Computed values

When C36H28Fe3N10S2 (P-1) is calculated with r2SCAN+rVV10, the Fe 3d electron count per atom (filled states) is 6.6, the occupied Fe 3d band centre relative to the VBM is -0.98 eV, the C 2p electron count per atom (filled states) is 2.7, the occupied C 2p band centre relative to the VBM is -5.75 eV, the N 2p electron count per atom (filled states) is 3.1 and the occupied N 2p band centre relative to the VBM is -5.74 eV.
We ran r2SCAN+rVV10 on Ag4SiTe5 (I4) and found that its elastic constant C16 is -14.4 GPa.
When Ca2MgRh4Ga3 (P-4m2) is calculated with r2SCAN, the unscreened plasma energy of the conduction electrons is 3.38 eV, the minimum unscreened ħω_p over polarizations is 2.72 eV, the lowest plasmon energy is 12.71 eV, the LSPR quality factor −ε′/ε″ (λ = 633 nm) is 0.37, the absorptance averaged over the solar spectrum in the opaque limit is 37 % and the T_vis of a 10 nm film is 28 %.
We ran r2SCAN on CaScNi2Al4 (Amm2) and found that its Sc 3d electron count per atom (filled states) is 1.8, its occupied Sc 3d band centre relative to EF is -1.80 eV, its Ni 3d electron count per atom (filled states) is 8.9, its occupied Ni 3d band centre relative to EF is -2.16 eV, its Al 3p electron count per atom (filled states) is 2.5 and its occupied Al 3p band centre relative to EF is -2.89 eV.
We ran r2SCAN on LaPt2As2 (I4/mmm) and found that its avg. Bader charge (La) is 1.71 e, its avg. Bader charge (Pt) is -0.78 e and its avg. Bader charge (As) is -0.07 e.
When Zr3Fe8In (R3m) is calculated with r2SCAN, the elastic constant C11 is 246 GPa, the elastic constant C12 is 82.1 GPa, the elastic constant C13 is 71.0 GPa, the elastic constant C33 is 248 GPa, the elastic constant C44 is 68.2 GPa and the elastic constant C14 is -13.6 GPa.
We ran r2SCAN on TiRhAuZn (P4mm) and found that its unscreened plasma energy of the conduction electrons is 4.41 eV, its minimum unscreened ħω_p over polarizations is 4.31 eV, its lowest plasmon energy is 11.79 eV, its LSPR quality factor −ε′/ε″ (λ = 633 nm) is 0.20, its absorptance averaged over the solar spectrum in the opaque limit is 40 % and its T_vis of a 10 nm film is 27 %.
We ran r2SCAN+U on PaTaVO6 (P-31c) and found that its magnitude of the spin contribution to the vanadium magnetic moment in the presence of SOC is 2.32 μB.